First-principles data

Q: What does PET-OMat-S (machine-learned potential) give for Ta8Hg [I4/mmm] (remark: without LO-TO splitting)?
A: The highest-frequency Γ mode without LO–TO splitting is 170 cm-1.

Task: estimate the r²SCAN+D3(BJ) result for monoclinic ScGaGe₂O₇ [C2, monoclinic].
Answer: mean high-frequency relative permittivity 3.624 and polarization-averaged long-wavelength refractive index 1.904